{"compound": "Ti2Nb2NiCu3", "space_group": "Pmm2", "method": "r2SCAN meta-GGA", "average distance from Nb to its 14 nearest neighbors [angstrom]": 2.894}
{"compound": "TiNbNi2", "space_group": "Imma", "method": "r2SCAN meta-GGA", "average distance from Nb to its 14 nearest neighbors [angstrom]": 2.839}
{"compound": "CrV2Nb", "space_group": "C2/m, No. 12", "method": "DFT (PBEsol)", "average distance from Nb to its 14 nearest neighbors [angstrom]": 2.787}
{"compound": "AlPtWNb5", "space_group": "Pmm2, No. 25", "method": "r2SCAN meta-GGA", "average distance from Nb to its 14 nearest neighbors [angstrom]": 2.989}
{"compound": "Al2MoNbTi", "space_group": "P-1, No. 2", "method": "r2SCAN meta-GGA", "average distance from Nb to its 14 nearest neighbors [angstrom]": 2.947}